Pd$_{4}$Au$_{2}$Ga in P1, #1
functional: r2SCAN
formation enthalpy: -0.30 eV/atom

SrIrAl in P4/nmm
functional: r2SCAN
formation enthalpy: -0.66 eV/atom

CaV$_{2}$B$_{6}$ in Immm, #71
functional: r2SCAN
formation enthalpy: -0.62 eV/atom

Ba$_{2}$Pd$_{2}$Ga in Fdd2, #43
functional: r2SCAN
formation enthalpy: -0.64 eV/atom